Simulation summary

zinc-blende GaP (F-43m, #216), S_P-S_P pair, charge +1, spin 1/2, about C2v symmetry, nucleus: P with 4 Ga at 2.35 to 2.36 Å, 9.75 Å from the atom with the most spin, mean of 2 alike by HSE06 (remark: this charge is never the stable one; rough, as it's sensitive to the k-mesh; the isotropic part lacks core polarization) → A_iso(³¹P) 31.7 MHz, b(³¹P) (A∥ = a + 2b) 0.93 MHz